Formula; Symmetry; System; Theory; Conduction-band effective mass [m_e]
AgNO2; Imm2, No. 44; +2.4% uniaxial strain along [100]; rev-vdW-DF2; 1.67